Relaxed structures from a DFT study of Ca on Al's site next to Sc on Al's site in AlN (P63mc)

They can include metastable forms, forms that only their symmetry keeps from distorting, and reference structures, such as a clean host or a free molecule. Many lattices were held, and may come from another functional. Learned potentials proposed many of the starting structures, and made any amorphous part.

A supercell with the defect (78 Al, 1 Ca, 80 N and 1 Sc atoms, net moment 1 μB), relaxed in HSE06:
160
Lattice="-12.4285 0 0 6.2142 -5.3817 9.9579 -1.5536 13.4542 0" pbc="T T T"
Al -9.301 1.847 0.013
Al -10.869 4.492 0.007
Al -7.747 4.497 0.001
Al -1.56 4.502 0.003
Al -12.419 7.168 0.006
Al -9.308 7.159 0.016
Al -6.208 7.176 0.011
Al -3.122 7.153 0.009
Al -10.84 9.823 -0.001
Al -7.761 9.858 0.001
Al -9.275 12.539 0.005
N -1.928 -0.68 1.753
N -1.555 9.588 1.812
N -7.72 -0.9 1.9
N -4.693 -0.887 1.89
N -10.66 -0.77 1.89
N -9.283 1.845 1.907
N -6.214 1.796 1.893
N -3.137 1.831 1.888
N 0.003 1.792 1.898
N -10.862 4.475 1.908
N -7.752 4.503 1.908
N -4.676 4.478 1.9
N -1.551 4.475 1.902
N -3.136 7.108 1.908
N 0.031 7.121 1.902
N -9.31 7.167 1.917
N -6.211 7.176 1.913
N -10.868 9.857 1.904
N -7.757 9.858 1.911
N -4.649 9.863 1.903
Ca -1.656 11.684 2.416
Al -10.819 0.941 2.503
Al -7.762 0.895 2.482
Al -4.674 0.908 2.487
Al -1.585 1.028 2.52
Al -9.298 3.611 2.498
Al -6.219 3.581 2.489
Al -3.119 3.618 2.487
Al 0.01 3.598 2.491
Al -10.857 6.26 2.499
Al -7.757 6.284 2.507
Al -4.681 6.257 2.506
Al -1.547 6.27 2.483
Al -3.104 8.893 2.485
Al 0.009 8.916 2.48
Al -9.319 8.962 2.495
Al -6.21 8.955 2.503
Al -7.773 11.649 2.5
Al -4.781 11.624 2.524
Al -10.828 11.668 2.5
N -9.306 -1.796 4.403
N -6.202 -1.791 4.392
N -3.1 -1.79 4.394
N -7.762 0.893 4.385
N -4.654 0.895 4.387
N -1.55 0.897 4.394
N 1.56 0.911 4.404
N -9.312 3.593 4.397
N -6.214 3.58 4.389
N -3.102 3.584 4.383
N 0.001 3.583 4.388
N -7.758 6.283 4.416
N -4.669 6.273 4.413
N -1.55 6.271 4.383
N 1.561 6.273 4.4
N -9.318 8.967 4.396
N -6.204 8.965 4.41
N -3.1 8.962 4.386
N 0.002 8.964 4.389
N -0.006 -1.792 4.639
Al -7.762 -0.897 4.985
Al -4.659 -0.893 4.994
Al 1.565 -0.893 5.011
Al -9.312 1.793 4.98
Al -6.214 1.786 4.977
Al -3.11 1.796 4.99
Al 0.011 1.793 4.993
Al -7.761 4.48 4.984
Al -4.659 4.47 4.972
Al -1.551 4.482 4.978
Al 1.556 4.476 4.974
Al -9.321 7.175 4.983
Al -6.212 7.173 5.021
Al -3.098 7.171 4.97
Al -0.001 7.174 4.969
Al -7.767 9.871 4.97
Al -4.638 9.863 4.981
Al -1.548 9.856 5.024
Al 1.547 9.868 4.975
Al -1.554 -0.89 5.055
N -6.22 -3.569 6.856
N -3.085 -3.573 6.869
N 0.001 -3.62 6.922
N 3.099 -3.583 6.876
N -7.762 -0.893 6.883
N -4.656 -0.898 6.886
N -1.575 -0.876 6.932
N 1.579 -0.883 6.913
N -6.209 1.781 6.874
N -3.103 1.79 6.882
N 0 1.791 6.888
N 3.112 1.786 6.875
N -7.766 4.47 6.883
N -4.651 4.458 6.857
N -1.552 4.478 6.878
N 1.55 4.472 6.867
N -9.332 7.178 6.889
N -3.093 7.175 6.859
N -0.006 7.173 6.864
N -6.216 7.173 6.963
Al 0.006 -1.795 7.431
Al -4.61 6.242 7.438
Al 1.528 6.263 7.432
Al -6.209 9.029 7.441
Al 3.106 8.993 7.433
Al -6.214 -1.781 7.472
Al -3.106 -1.786 7.495
Al 3.114 -1.787 7.474
Al -7.766 0.898 7.472
Al -4.655 0.897 7.476
Al -1.552 0.907 7.496
Al 1.559 0.899 7.48
Al -6.202 3.574 7.456
Al -3.1 3.578 7.476
Al -0.001 3.583 7.473
Al 3.098 3.571 7.457
Al -7.804 6.249 7.479
Al -1.55 6.274 7.462
Al -3.107 8.958 7.481
Al 0.004 8.96 7.473
N 4.66 -4.449 9.33
N -4.656 -4.285 9.304
N 3.066 3.542 9.342
N -6.191 3.574 9.343
N -4.492 6.174 9.3
N 1.495 6.258 9.323
N -1.563 -4.495 9.382
N 1.56 -4.488 9.374
N -6.225 -1.752 9.371
N -3.089 -1.756 9.384
N 0.001 -1.799 9.358
N 3.109 -1.783 9.374
N -4.65 0.898 9.372
N -1.54 0.905 9.387
N 1.544 0.889 9.376
N 4.659 0.908 9.374
N -3.079 3.552 9.374
N 0.001 3.581 9.373
N 4.505 6.191 9.396
N -1.528 6.266 9.359
Sc -6.164 7.199 9.846
Al 3.008 7.202 9.807
Al -0.002 -3.586 9.946
Al 3.1 -3.57 9.943
Al -6.224 -3.535 9.946
Al 1.544 -0.901 9.95
Al 4.634 4.379 9.938
Al 1.552 4.474 9.943
Al -0.013 7.174 9.945
